* (10$\bar{1}$0)-oriented 2H-CuGaO$_{2}$ surface: HSE06, with the vacuum from r2SCAN+rVV10 ionization potential from the HSE06 hybrid functional 5.97 eV, depth of the HSE06 conduction band edge below the vacuum level at the most stable surface 3.48 eV